Computed values

Formula, Space group, Case, Theory, Remark, Result
amorphous Ta3N5, -, "reaction Ta-N + HBr → Ta-Br + H-N of one molecule with one Ta-N bond, at one 1.93 Å bond picked for a low transition state, with the attacked Ta bonded to 6 N, and the leaving N to 2 Ta at an angle of 145° to the bond", r2SCAN on r2SCAN+rVV10 geometries, the same calculation in r2SCAN+rVV10 missed its lab check on reaction energies; a learned potential made the glass; other bonds change too; the search is unsure in glasses with a metal; the molecule falls apart with no barrier; the attacked bond doesn't fully break, "reaction energy ΔE referenced to the isolated molecule and the bare glass, negative if favorable 0.51 eV"
splitting of adsorbed cyclo[CH(SiI3)CHCHCHCH] into surface-bound cyclopentadienyl and SiI3 on the silicon-terminated (210) face of HfSi (lattice constants b < c < a), -, -, r2SCAN+rVV10//rev-vdW-DF2, the same calculation in rev-vdW-DF2 missed its lab check; it probably has a faster way to split; further bonds break past the saddle, "activation energy from the adsorbed reactant 0.59 eV; apparent activation barrier, referenced to the gas-phase reactant -2.04 eV"
"bare Ge(100), with buckled dimers (p(2×2))", -, "C atom (bonded to 3 H and C; one of 2 alike) of intact adsorbed Ru(EtCp)2, coverage 0.78 per nm²", r2SCAN on r2SCAN+rVV10 geometries, "partly dissociated, with a bond stretched by over 18%", "Bader effective charge of carbon in the ground state -0.04 e; final-state partial charge on C from Bader analysis, including the charge of the core hole -1.13 e; Bader electrons gained by the adsorbate upon core-hole creation (overestimates the charge transfer) 0.24; initial-state C 1s CLS range over like atoms (max − min) 0.13 eV"
alpha-Al2O3, -, "Sc dopant on an Al site, charge state -1, 1 unpaired electron, free-carrier scattering neglected, defect concentration 1 × 10²⁰ cm⁻³, T = 300 K, RTA", PBEsol (partly with r2SCAN force constants) + T-matrix and Boltzmann transport, the same calculation in r2SCAN missed its lab check on dopants that give free carriers; the defect's scattering is probably a little low; leaves out scattering by the defect's spin or reorientation; sensitive to a small gap between the defect's levels, upper cutoff frequency for 50% of the cumulative phonon thermal conductivity 4.3 THz; phonon mean free path at 50% cumulative thermal conductivity 53 nm
wurtzite AlN, -, "Hf dopant on an Al site neighboring a Ge dopant on an Al site, charge +1, spin 1/2, about C1 symmetry, nucleus: Al with 4 N at 1.87 to 1.90 Å, 3.15 Å from the atom with the most spin", DD-PBE0 on HSE06 geometries, this charge is never the stable one; the isotropic part lacks core polarization, isotropic ²⁷Al HFCC 18.6 MHz; b(²⁷Al) = (A∥ − A_iso)/2 1.47 MHz
Ru, P63/mmc, "interstitial O paired with Ta substituting for Ru, 96-site cell, d_pair = 3.13 Å, 2 host neighbors in common, CN(O–Ru) = 4", r2SCAN, -, nearest O–Ru separation 1.88 Å
Ir in place of one Si atom 4.5 Å below the Si-terminated IrSi(011) surface, -, axes b < a < c, rev-vdW-DF2, "this method missed its lab check on pure metals; a whole plane shifted sideways, so it may depend on the slab's size", "E_sub (Ir replacing Si, solid Ir and Si as references) 3.15 eV"
dissociation of adsorbed N2H4 into adsorbed NH2NH and H on I-precovered Mo(110) (6.2 I atoms per nm²), -, periodic surface cell of 1.12 square nanometres, harmonic transition-state theory on r2SCAN+rVV10//rev-vdW-DF2, the same calculation in rev-vdW-DF2 missed its lab check on clean surfaces' barriers; any barrier to entering the layer is left out, "log10(sr) at 300 °C, with sr the reactive sticking coefficient without blocking by the layer -0.2"
hexagonal La2O3, P-3m1, "Sc on La's site, charge -1, spin 1/2, about Cs symmetry, nucleus: La with 7 O at 2.39 to 2.84 Å, 3.75 Å from the atom with the most spin, mean of 2 alike", r2SCAN on HSE06 geometries, the cell is far too small for this state, net spin within the atom's Voronoi cell 0.092 electrons
non-polar orthorhombic (Pbcn) ZrO2 with La on 6.25% of the cation sites and Cl on 3.12% of the anion sites, -, "stress-free, one quasi-random Zr30La2O62Cl2 cell", r2SCAN+rVV10, not checked against measurements, relative energy with respect to the ferroelectric Pca2_1 phase 44.6 meV per formula unit
bare Co(0001), -, "ordered monolayer of the phosphonic acid C6H6F9O3P (R-PO(OH)2 → RPO3H* + ½ H2, R = 1H,1H,2H,2H-perfluorohexyl), 3.81 molecules per nm², 2 per cell", rev-vdW-DF2, this kind of calculation missed its lab check, "adlayer thickness from the outermost atom of the uncoated surface to that of the adsorbates, disregarding hydrogen 10.6 Å"
low-density SiO2 glass, -, "reaction Si-O + H2 → Si-H + H-O of one molecule with one Si-O bond, one representative site, d(Si–O) = 1.62 Å, ∠Si–O–Si = 129°, attacked Si bound to 4 O, leaving O to 2 Si", r2SCAN on r2SCAN+rVV10 geometries, "barely checked against measurements; the glass is a bond-switching model; probably about 0.2 eV too low, to judge by coupled cluster on molecules", barrier height ΔE‡ relative to the infinitely separated molecule and glass 2.63 eV; activation energy relative to the molecule's lowest-energy state next to the bond 2.65 eV
amorphous In-Zn oxide (In:Zn = 2:1), -, "O atom (bonded to 2 In and 2 Zn at 1.91 to 2.24 Å), defect-free, quenched sample 7", r2SCAN, such values missed their lab check; a learned potential made the glass, ¹⁷O quadrupole coupling C_Q (eQV_zz/h) 2.39 MHz; electric-field-gradient (EFG) asymmetry η 0.53
CH3CH2O adsorbed on Ir(111) precovered with 1.9 (EtCp) per nm², -, 1.61 nm² cell, rev-vdW-DF2, -, "net charge of the adsorbed species by Bader analysis -0.48 e; work function change upon adsorption, ΔΦ 0.01 eV; highest harmonic wavenumber of the adsorbate 3004 cm-1"
baddeleyite-type HfO2, -, "Se dopant on an O site, O3c site, q = 0, off-site Se, nd = 1×10^20 cm⁻³, T = 300 K, single-mode RTA", r2SCAN + T-matrix and Boltzmann transport, this method missed its lab check; the host's anharmonic force constants fit less well than usual, upper cutoff frequency for 50% of the cumulative phonon thermal conductivity 2.1 THz; phonon mean free path at 50% cumulative thermal conductivity 38 nm
perovskite superlattice with SrTiO3 and CaTiO3 layered parallel to the (111) plane, -, "3/1 superlattice, fully relaxed, space group R3, pseudocubic axes with a ≤ b ≤ c", PBEsol, "the same calculation in r2SCAN+rVV10 missed its lab check; functionals disagree on how polar it is; the cell is polar, so this may be a frozen ferroelectric's response; omits the quantum motion that keeps real SrTiO3 non-polar", fraction of the c-axis ionic permittivity due to the soft mode 0.24